DFT results

Within r²SCAN, Ag2Ti3TeP6O24 (space group R3, #146) is found to have a crystal density of 3.718 g cm⁻³, a mean nearest-neighbor separation of 1.634 Å, a cell length a of 8.553 Å, a c of 22.35 Å and a mean interatomic distance between silver and its 6 nearest neighbouring atoms of 2.557 Å. Sc2Hf2Cu3Ag (space group I4mm) was studied in GGA-PBEsol, where its crystal density equals 8.999 g cm⁻³, its mean nearest-neighbor separation equals 2.781 Å, its cell length a equals 4.565 Å, its c equals 13.20 Å, its mean interatomic distance between copper and its 14 nearest neighbouring atoms equals 2.996 Å and its mean interatomic distance between silver and its 14 nearest neighbouring atoms equals 3.027 Å. BaSr7Zn4S12 (space group Pm) was studied in GGA-PBE, where its crystal density equals 3.949 g cm⁻³, its mean nearest-neighbor separation equals 2.581 Å, its cell length a equals 8.576 Å, its unit-cell parameter b equals 4.105 Å, its c equals 16.68 Å and its β angle of the conventional unit cell equals 90.06 °. Within GGA-PBE, Cs4Sb3AsP2 (space group Cm, #8) is found to have a crystal density of 3.713 g cm⁻³, a mean nearest-neighbor separation of 3.010 Å, a cell length a of 9.992 Å, a unit-cell parameter b of 11.02 Å, a c of 9.647 Å and a β angle of the conventional unit cell of 119.5 °. Within GGA-PBEsol, Pd4Si3Ge (space group Pm, #6) is found to have a crystal density of 8.116 g cm⁻³, a mean nearest-neighbor separation of 2.445 Å, a cell length a of 5.642 Å, a unit-cell parameter b of 3.445 Å, a c of 6.133 Å and a β angle of the conventional unit cell of 90.04 °. YScN2 (space group P4/mmm, #123) was studied in GGA-PBE, where its crystal density equals 5.075 g cm⁻³, its mean nearest-neighbor separation equals 2.361 Å, its mean interatomic distance between scandium and its 6 nearest neighbouring atoms equals 2.366 Å and its mean interatomic distance between yttrium and its 6 nearest neighbouring atoms equals 2.366 Å. Sr2Ba2IrRhO8 (space group Amm2, #38) was studied in GGA-PBEsol, where its crystal density equals 7.211 g cm⁻³, its mean nearest-neighbor separation equals 2.157 Å, its cell length a equals 5.571 Å, its unit-cell parameter b equals 5.571 Å, its c equals 12.96 Å and its mean interatomic distance between rhodium and its 6 nearest neighbouring atoms equals 2.010 Å. AlGaCO (space group Pm, #6) was studied in PBE+D3(BJ), where its crystal density equals 4.312 g cm⁻³, its mean nearest-neighbor separation equals 1.922 Å, its cell length a equals 5.526 Å, its unit-cell parameter b equals 3.260 Å, its c equals 5.689 Å and its β angle of the conventional unit cell equals 110.4 °. NaAg2In3S6 (space group C2/m, #12) was studied in GGA-PBEsol, where its crystal density equals 5.471 g cm⁻³, its mean nearest-neighbor separation equals 2.625 Å, its cell length a equals 6.528 Å, its unit-cell parameter b equals 11.28 Å, its c equals 6.728 Å and its β angle of the conventional unit cell equals 108.1 °. W2TiVS5Te3 (space group Cm, #8) was studied in r2SCAN+D3(BJ), where its crystal density equals 6.755 g cm⁻³, its mean nearest-neighbor separation equals 2.461 Å, its cell length a equals 25.80 Å, its unit-cell parameter b equals 3.340 Å, its c equals 5.811 Å and its β angle of the conventional unit cell equals 97.56 °. GaAl5P6 (space group C2/m) was studied in GGA-PBE, where its crystal density equals 3.286 g cm⁻³, its mean nearest-neighbor separation equals 2.527 Å, its cell length a equals 13.17 Å, its unit-cell parameter b equals 3.604 Å, its c equals 8.585 Å and its β angle of the conventional unit cell equals 104.5 °. Within PBE+D3(BJ), Bi2SbAsSe3Te3 (space group Pm, #6) is found to have a crystal density of 7.133 g cm⁻³, a mean nearest-neighbor separation of 2.885 Å, a cell length a of 7.199 Å, a unit-cell parameter b of 4.150 Å, a c of 9.918 Å and a β angle of the conventional unit cell of 104.1 °.